Calculated properties

formula & case & method & remark & mean electronic dielectric constant \\
\hline
monoclinic (P21/c) Hf0.5Zr0.5O2 with La on 3.12% of the cation sites and F on 1.56% of the anion sites & stress-free, one quasi-random Zr16Hf15LaO63F cell & r2SCAN+rVV10 & not checked against measurements & 4.71 \\
tetragonal (P42/nmc) HfO2 with Si on 6.25% of the cation sites & clamped to the polar phase's (001) plane at +1% biaxial strain, in its own lowest orientation, one quasi-random Hf30Si2O64 cell & r2SCAN+rVV10 & not checked against measurements; the tetragonal cell is distorted, and is tetragonal only on average & 4.58 \\
(Ca, Nb)-codoped t-ZrO2 (P42/nmc) with dopants on 3.12% and 6.25% of cation sites, respectively & cell and ions relaxed to zero stress, single Zr29Nb2CaO64 SQS cell & DFT (LDA) & not checked against measurements & 5.61 \\
t-phase ZrO2 (P42/nmc) with 6.25% Gd (cation-site basis) and 1.56% compensating O vacancies (O-site basis) & epitaxially strained to the (001) plane of the polar phase at +3% biaxial strain, in its own lowest-energy orientation, single Zr30Gd2O63 SQS & DFT-PBEsol & not checked against measurements; the tetragonal cell is distorted, and is tetragonal only on average & 5.23 \\